(100) RuNbO4 surface (I4_1md) by r²SCAN -> E_vac − E_F 5.87 eV
(10-14) AuBi3 surface (R-3m) by r²SCAN+rVV10 -> E_vac − E_F 4.27 eV
(110) Tb5AgTl4 surface (P4/mmm) by r²SCAN -> E_vac − E_F 3.51 eV
(110) L12 trinickel silicide surface, spin-paired calculation by r²SCAN+rVV10 -> E_vac − E_F 4.85 eV
(10-10) D019 Fe3Ga surface (P6_3/mmc) by r²SCAN -> E_vac − E_F 4.62 eV
(110) Hf2Zn surface (I4/mmm) by r²SCAN+rVV10 -> E_vac − E_F 4.37 eV
(110) CaAg10Zn2 surface (Fmmm) by r²SCAN -> E_vac − E_F 3.95 eV
Th4SiBi3 (P2/c), (010) surface by r²SCAN+rVV10 -> E_vac − E_F 3.67 eV
Y8CN3 (R-3m), (0001) surface by r²SCAN+rVV10 -> E_vac − E_F 4.05 eV
Sc2Ir6B (Fm-3m), (331) surface by r²SCAN -> E_vac − E_F 4.53 eV
(11-20) ZrTi2 surface (P6/mmm) by r²SCAN -> E_vac − E_F 4.12 eV
FePd4 (I4/m), (231) surface by r²SCAN -> E_vac − E_F 4.71 eV
TaMo3 (Immm), (114) surface by r²SCAN -> E_vac − E_F 4.20 eV
(107) Ti4Rh3 surface (I4/mmm) by r²SCAN -> E_vac − E_F 4.33 eV
Mn3FeAl4 (P4/mmm), (104) surface by r²SCAN -> E_vac − E_F 4.61 eV
(10-10) Sc3CuAl3Si2 surface (P-62m) by r²SCAN -> E_vac − E_F 3.31 eV